With PBEsol, we obtain for NbReGe4 in C2/m an E_form of -0.21 eV atom⁻¹. Calculations on an antimony-for-vanadium substitution in a sheet of vanadium diselenide (VSe2) (in-plane εxx = εyy = +1.6%, 1/12 substitution) with r2SCAN (remark: not the ground state) yield a near-Fermi-level density of states (DOS, window half-width ≈ 0.4 eV) of 0.369 states/eV per atom, a spin polarization ratio near the Fermi energy of 40.79 %, a total magnetization of the cell of 13.69 μB and a highest spin magnetic moment among all atomic sites of 1.304 μB. With PBEsol0, we obtain for a (100) slab of anhydrite (calcium sulfate) in Cmcm (10.5 Å thick) a computed smallest valence-to-conduction band gap at the same k-point of 8.244 eV. Calculations on Fe substituting for Mo in 3R-MoTe2 in R3m (14.3% Fe) with optB88-vdW yield a total magnetization of the cell of 2 μB and a highest spin magnetic moment among all atomic sites of 1.837 μB.